DFT results

According to SCAN, CuAu-ordered AlGaAs₂ (-2% equibiaxial strain in (001)) has a computed band-gap energy of 1.33 eV.
According to GGA-PBEsol, BaHfNi4Al6 (P6/mmm) (-1.2% biaxial strain in the (0001) plane) has a computed band-gap energy of 0.00 eV.
At the HSE06@PBE level, silicon(IV) oxide (SiO₂) (Ima2) shows a computed band-gap energy of 7.44 eV. In the lab, SiO2 (amorphous, fused silica) shows a band gap of 9.0 eV (298 K).
According to DFT-LDA, Sr₂CP₂Cl₂ (C2/m) (-2% equibiaxial strain in (001)) has a computed band-gap energy of 1.20 eV.
According to GW (G0W0@PBE), rock-salt baria (Fm3̄m) has a computed band-gap energy of 3.23 eV. When it is measured, the band gap is 3.98 eV (NaCl structure, 2 K, direct, at X).
According to GGA-PBEsol, Ti₂EuSrO₆ (Fm3̄m) (at a pressure of 3 GPa) has a computed band-gap energy of 0.00 eV.
At the DFT-LDA level, YGe₂SbTe₅ (P3m1) ((0001)-plane biaxial strain: +1.5%, cell clamped out of plane) shows a computed band-gap energy of 0.49 eV.
According to MS2, SnSi₇ (P4̄3m) (-1% equibiaxial strain in (001)) has a computed band-gap energy of 0.54 eV.
At the HSE06@PBE level, ZnMgO₂ (Pmn2₁) (+0.8% equibiaxial strain in (001)) shows a computed band-gap energy of 3.52 eV. Experimentally, Mg0.5Zn0.5O (alloy) has a band gap of 4.5 eV (film, metastable solid solution).
According to r2SCAN+rVV10, V₂La₂O₉ (C2/m) has a computed band-gap energy of 0.00 eV.
At the GW (G0W0@PBE) level, aluminium antimonide (AlSb) shows a computed band-gap energy of 1.72 eV. When it is measured, the band gap is 1.65 eV (300 K).
According to GW (G0W0@PBE), gallium monophosphide (GaP) (-1.2% equibiaxial strain in (001)) has a computed band-gap energy of 2.07 eV. Experiment gives unstrained GaP (zincblende, F-43m) a band gap of 2.25 eV (indirect).
According to r2SCAN0, dolomite-type BaB₂TiO₆ (uniaxially strained by +3% along [0001], zero transverse strain) has a computed band-gap energy of 5.38 eV.
According to HSE06@PBE, PbCaF₄ (R3̄m) has a computed band-gap energy of 5.85 eV.
According to r2SCAN+rVV10, W₄S₇Se (P3m1) (+2.4% equibiaxial strain in (0001)) has a computed band-gap energy of 0.40 eV.
According to HSE06@PBE, NbTa₃O₁₀ (Amm2) has a computed band-gap energy of 4.64 eV.